OH-terminated amorphous SiO2 (4.1 OH nm⁻²), surface O atom (bonded to Si, and to In of the adsorbate; 0.5 Å below the adsorbate-free surface's top heavy atom; one of 2 alike) beside the adsorbed product of the step O-H* + (O)2InMe* → (O)3In* + CH4 (earlier: InMe3 binds at O-H and loses Me as CH4, then the grafted group loses Me as CH4 to another O-H), coverage 0.69 per nm² by PBEsol ΔSCF on r2SCAN+rVV10 geometries (remark: its lab check passed, but had no case like this; one small patch, and a learned potential made the glass; the surface is metastable, as it has a lower form; the product may have lower forms) → O 1s binding energy (referenced to the vacuum level of the adsorbate-free surface, calibrated to one measured line) 537.32 eV, O 1s BE shift from the substrate signal -0.84 eV
Mo(110) surface with a 1/2 ML (2×1) oxygen overlayer in threefold sites, O atom (bonded to C, and to 2 Mo of the surface) of intact adsorbed acetylacetone (enol), coverage 0.89 per nm² by RPBE ΔSCF on r2SCAN+rVV10 geometries (remark: its lab check passed, but had no case like this; at best metastable, as a reacted form is lower) → O 1s core-level binding energy (CLBE, Fermi-level reference, aligned to one measured peak) 531.99 eV
monoclinic HfO2(-111) hydroxylated to 2.3 bridged and 2.3 terminal OH groups/nm², O atom (in C6H18HfN3O3; bonded to H and O; donating an H bond to O) of the adsorbed product of the step O-Hf(NMe2)3* + O3 → O-Hf(NMe2)2(NMeCH2-OOOH)* (earlier: Hf(NMe2)4 binds at O-H and loses NMe2 as HNMe2), coverage 0.76 per nm² by HSE06 ΔSCF on r2SCAN+rVV10 geometries (remark: its lab check passed, but had no case like this; the product may have lower forms; less sure, as electrons probably drifted into a level that the hole pulls down) → O 1s binding energy (referenced to the vacuum level of the adsorbate-free surface, calibrated to one measured line) 538.81 eV, O 1s BE shift from the substrate signal 3.61 eV
clean α-Al2O3(0001) slab, surface O atom (bonded to 5 Al; 2.1 Å below the adsorbate-free surface's top heavy atom; one of 3 alike) beside reacted SiMeCl3 (split into CH3Cl2Si (on Al and O) and Cl (on Al)), coverage 0.73 per nm² by HSE06 ΔSCF on r2SCAN+rVV10 geometries (remark: its lab check passed, but had no case like this; other products may be lower) → O 1s binding energy (referenced to the vacuum level of the adsorbate-free surface, calibrated to one measured line) 535.85 eV, O 1s BE shift from the substrate signal 0.61 eV
stack of ZrO2 (monoclinic, (010) orientation) between TiN(001) electrodes with its oxygen content raised by 5.5 atoms/nm², O atom (bonded to 3 Zr at 2.08 to 2.16 Å; 4.2 Å into the monoclinic ZrO2(010) from the electrode's outer plane) in a stack by PBEsol ΔSCF on r2SCAN geometries (remark: atoms' shifts narrowly missed their lab check; one small model of the interface; the oxide's binding energies are probably too high) → O 1s core-electron binding energy (CEBE) from the Fermi level, with one-line calibration to experiment 530.28 eV
0.25 ML O(hcp)/Ru(0001)-(2×2), surface O atom (bonded to Ru, and to Ti of the adsorbate; 0.9 Å above the adsorbate-free surface's top heavy atom) beside reacted TiI4 (split into ITi (on O and Ru) and 3 × I (on Ru)), coverage 0.99 per nm² by PBEsol ΔSCF on r2SCAN+rVV10 geometries (remark: its lab check passed, but had no case like this; other products may be lower) → O 1s core-level binding energy (CLBE, Fermi-level reference, aligned to one measured peak) 529.56 eV
bare (100)-oriented germanium surface with asymmetric dimers in a primitive (2×2) pattern, O atom (in O2; bonded to O, and to Ge of the surface; one of 2 alike) of reacted O3 (split into O (on Ge) and O2 (on Ge)), coverage 0.78 per nm² by HSE06 ΔSCF on r2SCAN+rVV10 geometries (remark: other products may be lower; less sure, as electrons probably drifted into a level that the hole pulls down) → O 1s binding energy (referenced to the vacuum level of the adsorbate-free surface, calibrated to one measured line) 536.11 eV
bare RuAl(110), O atom (in CO; bonded to C) of reacted Cr(CO)6 (split into C5CrO5 (on Al and Ru) and CO (on Al and Ru)), coverage 1.00 per nm² by RPBE ΔSCF on r2SCAN+rVV10 geometries (remark: its lab check passed, but had no case like this; other products may be lower) → O 1s core-level binding energy (CLBE, Fermi-level reference, aligned to one measured peak) 530.73 eV
bare (-111) surface of monoclinic ZrO2, surface O atom (bonded to O and 3 Zr; 2.5 Å below the adsorbate-free surface's top heavy atom; O-O 1.48 Å, O-Zr 2.21 to 2.28 Å) beside reacted F2 (split into 2 × F (on Zr)), coverage 0.75 per nm² by HSE06 ΔSCF on r2SCAN+rVV10 geometries (remark: its lab check passed, but had no case like this; other products may be lower; less sure, as electrons probably drifted into a level that the hole pulls down) → O 1s binding energy (referenced to the vacuum level of the adsorbate-free surface, calibrated to one measured line) 537.80 eV, O 1s BE shift from the substrate signal 2.62 eV
bare, unpassivated amorphous InGaZnO4, surface O atom (bonded to Ga and In, and to Si of the adsorbate; 0.1 Å below the adsorbate-free surface's top heavy atom) beside intact adsorbed SiH3(NMe2), coverage 0.86 per nm² by HSE06 ΔSCF on r2SCAN+rVV10 geometries (remark: its lab check passed, but had no case like this; one small patch, and a learned potential made the glass; at best metastable, as a reacted form is lower) → O 1s binding energy (referenced to the vacuum level of the adsorbate-free surface, calibrated to one measured line) 536.87 eV, O 1s BE shift from the substrate signal 0.82 eV
a-SiO2 between two W(110) contacts (1.8 extra O/nm²), O atom (bonded to 2 Si at 1.64 to 1.72 Å and 1 W at 2.46 Å; 2.5 Å into the amorphous SiO2 from the electrode's outer plane) in a stack by r2SCAN ΔSCF (remark: atoms' shifts narrowly missed their lab check; one small model of the interface; the stack has a lower, rebuilt form; the oxide's binding energies are probably too high) → O 1s core-electron binding energy (CEBE) from the Fermi level, with one-line calibration to experiment 531.95 eV
(2×2)-O_fcc/Pt(111) at θ_O = 0.25, surface O atom (bonded to 3 Pt; level with the surface's top heavy atom; one of 4 alike) by r2SCAN ΔSCF on r2SCAN+rVV10 geometries → O 1s core-level binding energy (CLBE, Fermi-level reference, aligned to one measured peak) 530.16 eV
TiO2(001) (anatase, hydroxylated, terminal OH at 4.7 nm⁻²), surface O atom (bonded to H and Ti, and to Zn of the adsorbate; donating an H bond to O; 0.1 Å below the adsorbate-free surface's top heavy atom) beside the adsorbed product of the step O-H* + ZnEt2 → O-ZnEt* + C2H6, coverage 0.78 per nm² by HSE06 ΔSCF on r2SCAN+rVV10 geometries (remark: its lab check passed, but had no case like this; the real surface's full reconstruction is left out; the product may have lower forms) → O 1s binding energy (referenced to the vacuum level of the adsorbate-free surface, calibrated to one measured line) 536.60 eV, O 1s BE shift from the substrate signal 0.85 eV